DFT results

trigonal Ru4Co (P-3m1); PET-OMat-S (machine-learned potential); lowest zone-centre optic mode frequency (negative when imaginary): 49.89 cm-1
SrFCl (F-43m); PET-OMAD-S (machine-learned potential); lowest zone-centre optic mode frequency (negative when imaginary): 107.0 cm-1
trigonal LaLuO3 (P3m1), +0.8% biaxial strain parallel to (0001); GGA-PBEsol; lowest zone-centre optic mode frequency (negative when imaginary): 99.67 cm-1
Ba2InSbO6 (P4/mmm); GGA-PBEsol; lowest zone-centre optic mode frequency (negative when imaginary): 83.81 cm-1